r2SCAN ΔSCF on HSE06 geometries predicts that an O atom (bonded to 2 Si at 1.62 to 1.64 Å with an angle of 137°; 2.7 Å from the defect's centre; 0.6 Å into the amorphous SiO2 from the interface) at interstitial H (charge +1; 1.9 Å into the Si from the interface) in a stack of SiO2/Si(001) (model 2) (remark: atoms' shifts narrowly missed their lab check; one small model of the interface) has an O 1s chemical shift from the average binding energy in the bulk-like region of the amorphous SiO2 in the absence of the defect of 0.01 eV.
r2SCAN ΔSCF gives an oxygen interstitial defect (O_{i}) in 4H-SiC (4H polytype, charge 0, on the C site with 4 Si at 1.88 to 1.90 Å, atom: O with 1 C at 1.41 Å and 2 Si at 1.59 to 2.00 Å, part of the defect) (remark: such values missed their lab check) an O 1s BE shift referenced to the oxygen-on-carbon defect with charge +2 of -2.25 eV, an initial-state term of ΔEB(O 1s) (reference: O on the C site, defect charge +2) of -3.08 eV and an O 1s XPS shift due to final-state effects (referenced to oxygen substituting for carbon in the +2 charge state) of 0.83 eV.
HSE06 ΔSCF on r2SCAN+rVV10 geometries predicts that an O atom (in C5H7O2; bonded to C, and to Zr of the surface) of reacted acetylacetone (enol) (split into C5H7O2 (on Zr) and H (on O)) on hydroxylated m-ZrO2(-111) at a bridging OH coverage of 4.5 nm⁻² (coverage 0.75 per nm²) (remark: not checked against measurements; other products may be lower) has an O 1s core-electron binding energy (CEBE) shift referenced to O attached to C in an isolated Hacac molecule of -1.00 eV.
PBEsol ΔSCF on r2SCAN+rVV10 geometries predicts that an O atom (in MoO2; bonded to Mo, and to Rh of the surface) of the adsorbed product of the step MoO2Cl* → MoO2* + Cl* (earlier: MoO2Cl2 dissociates at its bond to Cl) on bare Rh(111) surface (coverage 1.01 per nm²) (remark: not checked against measurements; the product may have lower forms) has a chemical shift of the oxygen 1s binding energy relative to oxygen bonded to molybdenum in MoO2Cl2 vapour, corrected by adding the work function of the adsorbate-free surface of -3.51 eV.
HSE06 ΔSCF on r2SCAN+rVV10 geometries predicts that an O atom (bonded to H and O; donating an H bond to O) of intact adsorbed H2O2 on dried a-SiO2 slab with a free OH coverage of 1.4 nm⁻² and strained Si exposed at the surface (coverage 0.69 per nm²) (remark: not checked against measurements; one small patch, and a learned potential made the glass; the surface is metastable, as it has a lower form; less sure, as electrons probably drifted into a level that the hole pulls down) has a BE(O 1s) − BE(O 1s of O bonded to H and O in gaseous H2O2) of -0.49 eV.
r2SCAN ΔSCF on HSE06 geometries gives an O atom (bonded to 1 Ga at 1.92 Å, 1 Zn at 2.10 Å and 2 In at 2.15 to 2.29 Å; 6.9 Å into the amorphous InGaZnO4 from the interface) in a stack of non-crystalline Al2O3 layer over a non-crystalline InGaZnO4 underlayer (remark: atoms' shifts narrowly missed their lab check; one small model of the interface) a core-level shift (CLS) of O 1s from its mean binding energy at interior sites of the amorphous InGaZnO4 of -0.06 eV.
HSE06 ΔSCF on r2SCAN geometries predicts that an O atom (neighbours Ga at 1.92 Å (which has 6 O), In at 2.01 Å (5 O), In at 2.06 Å (4 O); 3.33 Å from the defect) at an O vacancy holding one H (charge -1; as H on metal; the missing O was bonded to 3 In and 1 Zn; nearest metals Zn at 1.9 Å, In at 2.2 Å, In at 2.2 Å, In at 2.8 Å and Zn at 3.5 Å) in a-In–Ga–Zn–O with cation ratio In:Ga:Zn = 2:1:1 (remark: not checked against measurements; a learned potential made the glass; it may ionize in a larger cell; metals trap two of the electrons, and in HSE06 such forms are almost never as stable as charge +1; without the cell's charged background, about 0.2 eV higher per unit of positive charge) has an EB(O 1s) − ⟨EB(O 1s, defect-free film)⟩ of -0.09 eV.
PBEsol ΔSCF on HSE06 geometries predicts that an O atom (bonded to 1 Si at 1.63 Å and 2 In at 2.21 to 2.31 Å; 0.5 Å into the amorphous InGaZnO4 from the interface) in a stack of non-crystalline SiO2 layer over a non-crystalline InGaZnO4 underlayer (remark: atoms' shifts narrowly missed their lab check; one small model of the interface) has a core-level shift (CLS) of O 1s from its mean binding energy at interior sites of the amorphous InGaZnO4 of 0.27 eV, an O 1s BE shift due to initial-state effects, relative to the average BE inside the a-InGaZnO4 layer of -0.40 eV and a screening contribution to the O 1s binding energy shift relative to the average in the amorphous InGaZnO4 interior of 0.67 eV.
PBEsol ΔSCF on HSE06 geometries gives an O atom (bonded to 2 Si at 1.61 to 1.63 Å with an angle of 156°; 5.4 Å into the amorphous SiO2 from the interface) in a stack of nitrided SiO2 on 4H-SiC(11-20) (remark: atoms' shifts narrowly missed their lab check; one small model of the interface) a core-level shift (CLS) of O 1s from its mean binding energy at interior sites of the amorphous SiO2 of 0.14 eV, an O 1s BE shift due to initial-state effects, relative to the average BE inside the a-SiO2 layer of 0.15 eV and a screening contribution to the O 1s binding energy shift relative to the average in the amorphous SiO2 interior of -0.01 eV.
HSE06 ΔSCF on r2SCAN geometries gives a pair made of a native oxygen interstitial and a native oxygen interstitial (O_{i}–O_{i}) in β-Ga2O3 (C2/m, No. 12) (charge +2, on the O site with 3 Ga at 1.84 to 1.94 Å, atom: O with 2 O at 1.42 to 1.44 Å and 1 Ga at 2.15 Å, part of the defect) (remark: such values missed their lab check) a ΔEB(O 1s) relative to the perfect-crystal O site average of 5.95 eV.
HSE06 ΔSCF on r2SCAN geometries gives an O atom (of a hydroxyl; neighbours In at 2.10 Å (which has 4 O), In at 2.26 Å (6 O); H at 0.979 Å; 0.98 Å from the defect) at interstitial H (charge +1; as a hydroxyl; nearest metals Zn at 2.5 Å, Zn at 2.6 Å, In at 2.6 Å, In at 2.6 Å and In at 2.8 Å) in amorphous In-Ga-Zn oxide (In:Ga:Zn = 5:1:6) (remark: a learned potential made the glass; without the cell's charged background, about 0.2 eV higher per unit of positive charge) an EB(O 1s) − ⟨EB(O 1s, defect-free film)⟩ of 1.88 eV.
r2SCAN ΔSCF gives an oxygen vacancy (V_{O}) in InGaZnO4 (P2/m, No. 10) (Ga and Zn ordered in rows, charge +2, on the O site with 1 Ga at 1.94 Å and 3 In at 2.21 to 2.23 Å, atom: O with 2 Ga at 1.89 to 1.90 Å and 2 Zn at 2.06 Å, 4.1 Å from the defect) (remark: such values missed their lab check) an oxygen 1s core-electron binding energy minus its value at the same site in the defect-free lattice of 1.50 eV, a ΔEB(O 1s) relative to the perfect-crystal O site average of 1.58 eV, an O 1s initial-state CLS vs. the equivalent site in defect-free bulk of 1.47 eV and a core-hole screening component of the oxygen 1s XPS chemical shift vs. the same crystallographic site in the defect-free crystal of 0.03 eV.